Heusler GaMnRu2 by r²SCAN -> bulk modulus B0 226 GPa
orthorhombic CoOF (Pnma), no spin by r2SCAN+U -> bulk modulus B0 136 GPa
monoclinic RhCsO2 (C2/m) by r2SCAN+rVV10 -> bulk modulus B0 39 GPa
CrB-type NbB by r²SCAN -> bulk modulus B0 273 GPa
TlNi2Se2 (I4/mmm), no spin by r²SCAN -> bulk modulus B0 47 GPa
LiV3O2N2 (P63/mmc) by r²SCAN -> bulk modulus B0 245 GPa
rhombohedral SnSrF6 (R-3) by r²SCAN -> bulk modulus B0 3 GPa
trigonal PtRb2C2 (P-3m1) by r2SCAN+rVV10 -> bulk modulus B0 42 GPa
rhombohedral Tl2GeB2O6 (R-3) by r2SCAN+rVV10 -> bulk modulus B0 36 GPa
tetragonal Eu3Ca2Br4F6 (I4mm) by r2SCAN+rVV10 -> bulk modulus B0 46 GPa
tetragonal Rh4LaAs3 (P4/mmm) by r²SCAN -> bulk modulus B0 129 GPa
tetragonal NiMo4H5 (I4/m) by r²SCAN -> bulk modulus B0 250 GPa